First-principles data

At the DD-PBE0 on HSE06 geometries level, a Pd_Ti center in antiferrodistortive SrTiO3 (charge -2, spin 1, about Ci symmetry, nucleus: Pd with 6 O at 2.12 Å, part of the defect and with the most spin) (remark: transition-metal guests' couplings missed their lab check; some of the distortion may be the host's own; the orbital term is left out, and may be large) shows an anisotropic hyperfine parameter b for ¹⁰⁵Pd (A∥ = a + 2b) of -0.87 MHz.

According to r2SCAN on HSE06 geometries, Pd on C's site in C in Fd-3m (charge +1, spin 1/2, about C3v symmetry, nucleus: Pd with 12 C at 1.85 to 2.56 Å, part of the defect, 1.86 Å from the atom with the most spin) (remark: transition-metal guests' couplings missed their lab check; the orbital term is left out, and may be large) has an anisotropic hyperfine parameter b for ¹⁰⁵Pd (A∥ = a + 2b) of -47.2 MHz.